Computed values

| crystal | space group | theory | remark | E$_{form}$ [eV/atom] |
|---|---|---|---|---|
| Au3Ag | Pmm2 | r2SCAN meta-GGA | - | 0.0 |
| Br2 I4 In1 Rb2 Sc1 | P$\bar{1}$ | MS2 | doubtful: it includes the strain energy of another functional's geometry | -1.5 |
| Al5 Ta1 | Cm | DFT (PBEsol) | - | -0.1 |
| Au2 Hg1 Se4 Si1 | I$\bar{4}$2m | HSE06 hybrid DFT | - | -0.2 |
| Nb1 Si6 W2 | C222 | r2SCAN meta-GGA | - | -0.3 |
| Al1 Hf1 Ir1 Mg1 | F$\bar{4}$3m | DFT (PBEsol) | - | -0.5 |
| In4AsSb3 | Pmm2 | DFT (PBEsol) | - | -0.1 |
| In2 S1 Se1 | Cm | PET-OMat-S+D3(BJ) (machine-learned potential) | doubtful: it relaxed to a cell whose proportions differ from the given one's by over 8% | -0.5 |
| Ga1 In2 P1 Sb2 | P3m1 | DFT-LDA | doubtful: it includes the strain energy of another functional's geometry | -0.1 |
| Ba3SrZn4In4 | Pm | r2SCAN meta-GGA | - | -0.4 |
| Sr3ZnMg3Si2 | P-62m | TM | - | -0.3 |
| Al2 Ru3 Si1 | P4/mmm | BEEF-vdW | - | -0.7 |
| Na2SrSnBr6 | R3 | r2SCAN+rVV10+SOC | - | -1.8 |
| Pb1 Se2 Te2 Zn3 | R3m | r2SCAN meta-GGA | - | -0.6 |
| Nb10 Ni1 Re1 | I4/mmm | HSE06 hybrid DFT | - | -0.1 |
| Al3 Ga3 P4 Sb2 | Pmm2 | vdW-DF-C09 | doubtful: it includes the strain energy of another functional's geometry | -0.3 |
| C2 Mo1 W1 | P6$_{3}$/mmc | HSE06 hybrid DFT | doubtful: it includes the strain energy of another functional's geometry | 0.0 |
| Al1 Mg1 Ru1 | Pmmm | r2SCAN-L | - | -0.3 |
| Zr4V4SiGe3 | I4mm | HSE06 hybrid DFT | - | -0.8 |
| Co1 Ga1 Ir1 Zn1 | F$\bar{4}$3m | RPA@PBEsol | doubtful: it includes the strain energy of another functional's geometry | -0.3 |
| AgBSSe | I212121 | r2SCAN meta-GGA | - | -0.2 |
| Ba1 Pt1 Se1 | P6$_{3}$/mmc | HSE06 hybrid DFT | doubtful: it includes the strain energy of another functional's geometry | -1.4 |
| Ag1 Bi1 Br3 Cl3 Fr2 | Fmm2 | GAM | doubtful: it includes the strain energy of another functional's geometry | -1.3 |
| As1 Ca2 Ni3 | R$\bar{3}$m | r2SCAN+rVV10 | - | -0.4 |